DFT (r2SCAN) gives a (10-11) slab of Mg2Ni3Si Laves phase (Ni2Si-terminated, with Mg beneath) a workfunction of 4.97 eV.
r2SCAN with HSE06 band edges gives a scandium interstitial in LiScO2 (I4_1/amd) (remark: further charges may be stable) a transition level ε(+2/+3) measured from the VBM of 4.65 eV, a transition level ε(+2/+3) measured down from the CBM of 1.10 eV, a transition level ε(+1/+2) measured from the VBM of 5.04 eV and a transition level ε(+1/+2) measured down from the CBM of 0.71 eV.